Simulation summary

Ba3Sn2O7 [I4/mmm], (112) surface, ending in Ba (out of BaO) over O (out of BaO) and 2 O, from the bulk band edges
functional: r2SCAN
EA: 1.8 eV

NiMn4O8 [C2/m], (20-1)-oriented surface, a half layer of Ni termination above 2 O, from the bulk band edges
functional: r2SCAN+U
EA: 3.9 eV

CaTi5O11 [Pnma], (100)-oriented surface, 2 O termination above 2 Ti and 3 O, from the bulk band edges
functional: HSE06
EA: 3.2 eV

rock-salt rubidium fluoride, (100)-oriented surface, RbF termination above RbF, from the bulk band edges
functional: r2SCAN
EA: -0.2 eV